First-principles data

MnP-type PtGe (Pnma); r2SCAN+rVV10; density of states within about 0.2 eV of the Fermi level 0.229 states/eV per atom
monoclinic Co4HfZrSi4 (C2/m, #12), uniaxial strain ∥ [100]: -3%, transverse dimensions constant; DFT-PBEsol; density of states within about 0.2 eV of the Fermi level 0.535 states/eV per atom; energy relative to the unstrained cell 14.60 meV/atom; uniaxial stress, positive in tension -11.76 GPa
cubic Hf3TiN4 (Pm-3m, #221); optB88-vdW; density of states within about 0.2 eV of the Fermi level 0.394 states/eV per atom
TaTiSi2 (Pmmm); SCAN; density of states within about 0.2 eV of the Fermi level 0.494 states/eV per atom; mean Fermi velocity 5.460 10⁵ m/s
Ca2GaSn (Amm2); DFT-PBEsol; density of states within about 0.2 eV of the Fermi level 0.324 states/eV per atom; mean Fermi velocity 4.353 10⁵ m/s
rhombohedral PtFe3SiS2 (R-3m, #166); DFT-PBEsol; density of states within about 0.2 eV of the Fermi level 0.850 states/eV per atom; spin polarisation near the Fermi level -31.63 %; largest spin moment on one atom 1.790 μB
monoclinic Bi2CSe (Cm, #8), keeping the Bi2CTe lattice; DFT-PBE; density of states within about 0.2 eV of the Fermi level 0.156 states/eV per atom; mean Fermi velocity 3.609 10⁵ m/s
orthorhombic TiMo (Cmmm, #65); DFT-r2SCAN; density of states within about 0.2 eV of the Fermi level 1.137 states/eV per atom; mean Fermi velocity 4.523 10⁵ m/s
hexagonal SbNbSe2Te2 (P-6m2, #187), keeping the AsNbSe2Te2 lattice; PBE+D3(BJ); density of states within about 0.2 eV of the Fermi level 0.673 states/eV per atom
orthorhombic PtNiGeSi (Pmn21, #31), under biaxial strain of +1.6% in the (100) plane; DFT (LDA); density of states within about 0.2 eV of the Fermi level 0.295 states/eV per atom; energy relative to the unstrained cell 4.173 meV/atom; mean in-plane stress, positive in tension 3.031 GPa
orthorhombic ZrAg5Sn2 (Pmm2, #25); DFT-r2SCAN; density of states within about 0.2 eV of the Fermi level 0.423 states/eV per atom
yttrium tritelluride, sheet; DFT (LDA); density of states within about 0.2 eV of the Fermi level 0.247 states/eV per atom
monoclinic ZrTiN2 (C2/m, #12); DFT-PBE; density of states within about 0.2 eV of the Fermi level 0.417 states/eV per atom
Ti2HfCN2 (P3m1), -1.5% biaxial strain in the (11-20) plane; DFT-PBE; density of states within about 0.2 eV of the Fermi level 0.348 states/eV per atom; energy relative to the unstrained cell 8.499 meV/atom; mean in-plane stress, positive in tension -8.802 GPa
tetragonal CeRh2P2 (P4/nmm, #129); DFT-PBE; density of states within about 0.2 eV of the Fermi level 0.851 states/eV per atom
Ga2NSb (P-4m2); PBEsol+SOC; density of states within about 0.2 eV of the Fermi level 0.452 states/eV per atom; mean Fermi velocity 6.301 10⁵ m/s